PET-MAD-S 1.6 (machine-learned potential) run on Ca3Ag3As2P (P-6) finished: cell volume per atom = 20.8 Å3/atom
PET-MAD-S 1.6 (machine-learned potential) run on ZnRbBr₃(101̄0) surface (P6₃/mmc), t_film = 12.7 Å finished: surface energy per unit area = 0.12 J/m2
PBE+D3(BJ) run on GaInSeTe (R3m), 2D slab, 1 ML finished: m_e* = 0.15 m_e
DFT-PBE run on NaKCl2 (R-3m), neutral K vacancy, 28-atom cell finished: calculated largest energy gap near the Fermi level = 5.011 eV, calculated energy separation between the highest filled and lowest empty states = 0.000 eV
DFT (LDA) run on 2H-WSSe, 2D slab, 4-layer (remark: doubtful) finished: vacuum work function = 3.57 eV
DFT (LDA) run on AlBi₂TiO₆(112̄0) surface (R3̄), t_film = 5.5 Å (remark: doubtful: the gap is so narrow that the bands may be crossed or inverted) finished: calculated direct band gap = 0.429 eV
hybrid DFT (HSE06) run on copper hydride (P6₃mc) finished: calculated largest energy gap near the Fermi level = 1.599 eV, calculated energy separation between the highest filled and lowest empty states = 1.599 eV
HSEsol run on SnGeSb4Te8 (C2/m), sheet, 1 layer finished: E_vac − E_CBM = 4.25 eV
optB88-vdW run on HfZrO4 (I-4m2), (100) surface, 4.0 Å film finished: ionization potential = 7.36 eV
WC run on Al₃Cu(101̄0) surface (P3̄m1), t_film = 9.7 Å (remark: doubtful: it includes the strain energy of another functional's geometry) finished: surface energy per unit area = 0.72 J/m2
DFT-PBEsol run on tungsten, (001) surface slab, ca. 14 Å thick, outermost tungsten exchanged for titanium finished: vacuum work function = 3.47 eV
rev-vdW-DF2 run on ScGeBi₃Te₇ (P3m1), neutral vacant bismuth site (VBi) (site 2 of 3), 36-atom supercell (remark: doubtful: the moment doesn't fit the electron count, so bands are partly filled on this k-mesh) finished: net magnetic moment of the simulation cell (spin only) = 0.585 Bohr magnetons, max. atomic spin moment m_s = 0.052 Bohr magnetons